Simulation summary

CaAgF4 (I41/a) was studied in DFT (r2SCAN), where its formation energy relative to the convex hull equals 86 meV atom⁻¹, its cohesive energy equals 4.12 eV atom⁻¹ and its mass density equals 4.57 g/cm³.